Calculated properties

Formula; Space group; System; Method; Remark; Result
FeSi-type RuSi; P213; -; GAM; -; lowest ω_opt(Γ) (< 0 if imaginary) 182.4 cm-1
MnCo3; R-3m; on the lattice of RuCo3; DFT (PBEsol); doubtful; lowest ω_opt(Γ) (< 0 if imaginary) 109.5 cm-1
V-Co-Zn compound VCo3Zn2; P4/mmm, no. 123; -; SOGGA; -; lowest ω_opt(Γ) (< 0 if imaginary) 138.5 cm-1
Al3Ga2As5 (aluminum gallium arsenide); R3m, no. 160; -; GFN1-xTB (tight binding); -; lowest ω_opt(Γ) (< 0 if imaginary) 34.87 cm-1
Hg4 S1 Se2 Te1; C2/m, no. 12; -; HSE06 hybrid DFT; -; lowest ω_opt(Γ) (< 0 if imaginary) -108.5 cm-1
Al1 Ba2 O6 Sb1; Fm-3m, no. 225; -; DFT (PBEsol); -; "lowest ω_opt(Γ) (< 0 if imaginary) 136.6 cm-1; orientationally averaged electronic relative permittivity εr,∞ 4.562; direction-averaged lattice contribution to the thermal conductivity at 300 K 8.358 W/(m·K); isotropic average of the lattice thermal conductivity tensor at 300 K in the absence of isotopic disorder 8.393 W/(m·K); direction-averaged n(0) 2.136; extraordinary minus ordinary refractive index 0.000"
MnAlO3 (manganese aluminum oxide); R-3, no. 148; -; PET-OMat-S (machine-learned potential); not the ground state; lowest ω_opt(Γ) (< 0 if imaginary) -510.1 cm-1
ZrIrP (zirconium iridium phosphide); F-43m, no. 216; -; DFT-LDA; -; lowest ω_opt(Γ) (< 0 if imaginary) 211.6 cm-1
sudovikovite (PtSe2); -; uniaxial strain ∥ [11-20]: +1.5%, transverse dimensions constant; HSE06+D3(BJ); doubtful: it relaxed to a cell whose proportions differ from the given one's by over 8%; lowest ω_opt(Γ) (< 0 if imaginary) 183.2 cm-1
LaCo2GeSi; I4mm; -; DFT (PBEsol); -; "lowest ω_opt(Γ) (< 0 if imaginary) 144.6 cm-1; phonon-limited basal-plane resistivity at 300 K 27.39 uOhm cm; ρc (phonon-limited, 300 K) 11.99 uOhm cm; electron-phonon coupling strength λ 0.238; 300 K electron mean free path 7.685 nm"
In2GaF5 (indium gallium fluoride); I4mm, no. 107; +2% uniaxial strain parallel to [110]; r²SCAN+rVV10; -; lowest ω_opt(Γ) (< 0 if imaginary) 47.26 cm-1
La2Mn2O3Te2; I4/mmm; on the lattice of La2Mn2O3Se2; r2SCAN meta-GGA; -; lowest ω_opt(Γ) (< 0 if imaginary) 80.20 cm-1